DFT results

compound; symmetry; case; method; calculated Eg^dir [eV]
ordered AlP0.8As0.2; I-4m2; -3.6% uniaxial strain along [100]; DFT-HSE06; 2.091
RbHgInF6; P312; -; DFT-HSE06; 5.021
MgTl2SiSe4; I-42m; -; CAM-B3LYP; 3.556
KCuSe; Cmcm; on the lattice of KCuS; HSE03; 2.790